compound, symmetry, case, method, remark, result
H_i in a-In-Zn-O (In:Zn = 1:2), -, "charge 0, H coordinated by 2 Zn (1.69 Å, 1.80 Å), nearest-neighbour O of H at 2.32 Å", DFT-r2SCAN, a learned potential made the glass, Bader charge of H -0.27 e
Os, P63/mmc, interstitial H at the I2 stacking fault on (0001), DFT-r2SCAN, -, "QTAIM charge of H at the energetically most favorable site in the fault -0.16 e; nearest-neighbour distance of H at the lowest-energy site in the fault 1.987 Å; hydrogen Bader net charge away from the fault (bulk-like site) -0.19 e; nearest-neighbor distance of H far from the fault 1.951 Å; defect relaxation volume away from the fault, in the bulk-like region 2.1 Å³"